Q: What does LDA+U give for Dy2CuGa in P4/mmm, No. 123 (remark: not the ground state)?
A: The density of states within about 0.2 eV of the Fermi energy is 0.856 states/eV per atom, the average Fermi velocity is 2.733 10⁵ m/s, the spin polarization near the Fermi level is 11.62 % and the maximum site-projected spin moment is 5.020 μB.